{"compound": "body-centered tetragonal niobium(IV) oxide", "space_group": "#88", "system": "Cᵢ center", "method": "DD-RSH-CAM", "remark": "this charge state isn't settled", "nearest-neighbour distance dNN of C (neighbour: O), charge +6 [Å]": 1.40, "nearest-neighbour distance dNN of C (neighbour: O), charge +4 [Å]": 1.41, "nearest-neighbour distance dNN of C (neighbour: O), charge +2 [Å]": 1.40, "nearest-neighbour distance dNN of C (neighbour: Nb), charge 0 [Å]": 2.13}